Computed values

transition-state theory on HSE06-D3(BJ)//r2SCAN+rVV10 (no better than guessing on published processes) predicts that the initial uptake of MoCl5 after the inhibitor acetic acid (100 Pa; a full layer wherever it stays) on wurtzite CoO(0001) with 5.7 bridging OH per nm² (a model of cobalt's native oxide) versus amorphous SiO2 with 4.1 OH per nm² (precursor at 10 Pa) (remark: r2SCAN+rVV10 missed its lab check on sticking probabilities; first steps on ideal surfaces, not a film's selectivity; one patch of a glass that a learned potential made; the limits are for a further step that takes 1 s or no time; the slab has a lower form; this approach missed its lab check on selectivity; uptake on oxidised Co is rough) has a log₁₀ of uptake rate on oxidized Co over SiO2 (lower limit, 250 °C) of -5.7 and a log10(r_ox-Co/r_SiO2) upper bound (250 °C) of 9.3.